crystal & symmetry & method & result \\
\hline
KSbBr6 & P42/m & r2SCAN+rVV10 & barycentre of the filled part of the Br 4p band referenced to the valence band edge E$_{v}$ -1.30 eV \\
NaSbTeS & R3m & r2SCAN+rVV10 & barycentre of the filled part of the Te 5p band referenced to the valence band edge E$_{v}$ -2.05 eV; number of 3p electrons per sulfur atom in filled states 4.9; barycentre of the filled part of the S 3p band referenced to the valence band edge E$_{v}$ -2.41 eV \\
SrGdCuTeSe$_{2}$ & Cmcm & r2SCAN+rVV10 & barycentre of the filled part of the Te 5s band referenced to the valence band edge E$_{v}$ -11.17 eV; number of 5p electrons per tellurium atom in filled states 4.9; barycentre of the filled part of the Te 5p band referenced to the valence band edge E$_{v}$ -2.70 eV; number of 4p electrons per selenium atom in filled states 4.9; barycentre of the filled part of the Se 4p band referenced to the valence band edge E$_{v}$ -2.80 eV \\
Ag$_{3}$Sc$_{3}$HfTe$_{8}$ & R$\bar{3}$m & r2SCAN+rVV10 & barycentre of the filled part of the Te 5s band referenced to the valence band edge E$_{v}$ -11.30 eV; number of 5p electrons per tellurium atom in filled states 4.7; barycentre of the filled part of the Te 5p band referenced to the valence band edge E$_{v}$ -2.87 eV \\
GdZnInTe$_{3}$ & Cmcm & r2SCAN+rVV10 & barycentre of the filled part of the In 5s band referenced to the valence band edge E$_{v}$ -3.49 eV; number of 5p electrons per indium atom in filled states 1.1; number of 5s electrons per tellurium atom in filled states 1.8; barycentre of the filled part of the Te 5s band referenced to the valence band edge E$_{v}$ -11.11 eV; number of 5p electrons per tellurium atom in filled states 4.6; barycentre of the filled part of the Te 5p band referenced to the valence band edge E$_{v}$ -2.51 eV \\
KScP$_{2}$Se$_{7}$ & C2 & r2SCAN+rVV10 & barycentre of the filled part of the Se 4p band referenced to the valence band edge E$_{v}$ -2.01 eV \\
SrIn$_{2}$As$_{2}$ & P2/m & r2SCAN+rVV10 & barycentre of the filled part of the As 4p band referenced to the valence band edge E$_{v}$ -2.53 eV \\
CsCuPaSe3 & Cmcm & r2SCAN+rVV10 & barycentre of the filled part of the Pa 5f band referenced to the valence band edge E$_{v}$ -1.02 eV; number of 4p electrons per selenium atom in filled states 4.6; barycentre of the filled part of the Se 4p band referenced to the valence band edge E$_{v}$ -3.48 eV \\
rhombohedral KBa3US6 & R-3c & r2SCAN+rVV10 & barycentre of the filled part of the U 5f band referenced to the valence band edge E$_{v}$ -0.89 eV; number of 3p electrons per sulfur atom in filled states 5.0; barycentre of the filled part of the S 3p band referenced to the valence band edge E$_{v}$ -1.80 eV \\
orthorhombic BaTh2ZnP4 & Cmcm & r2SCAN+rVV10 & barycentre of the filled part of the Zn 3d band referenced to the valence band edge E$_{v}$ -6.79 eV; number of 3p electrons per phosphorus atom in filled states 4.1; barycentre of the filled part of the P 3p band referenced to the valence band edge E$_{v}$ -1.63 eV \\
AgAlCr$_{4}$Te$_{8}$ & F$\bar{4}$3m & r2SCAN+rVV10 & barycentre of the filled part of the Te 5s band referenced to the valence band edge E$_{v}$ -11.41 eV; number of 5p electrons per tellurium atom in filled states 4.5; barycentre of the filled part of the Te 5p band referenced to the valence band edge E$_{v}$ -2.96 eV \\
BaSb$_{2}$Se$_{4}$ & P2$_{1}$/c & r2SCAN+rVV10 & barycentre of the filled part of the Se 4p band referenced to the valence band edge E$_{v}$ -2.24 eV \\
NaCuHfTeSe2 & Cmcm & r2SCAN & barycentre of the filled part of the Te 5p band referenced to the valence band edge E$_{v}$ -3.49 eV; number of 4p electrons per selenium atom in filled states 4.8; barycentre of the filled part of the Se 4p band referenced to the valence band edge E$_{v}$ -3.89 eV \\
RbLiNp$_{2}$S$_{4}$ & Cmcm & r2SCAN & barycentre of the filled part of the S 3p band referenced to the valence band edge E$_{v}$ -3.27 eV \\
RbNa$_{2}$BiCl$_{6}$ & R3 & r2SCAN+rVV10 & barycentre of the filled part of the Cl 3p band referenced to the valence band edge E$_{v}$ -1.32 eV \\
Cu3PSe2S2 & Pmn21 & r2SCAN & barycentre of the filled part of the S 3p band referenced to the valence band edge E$_{v}$ -4.81 eV \\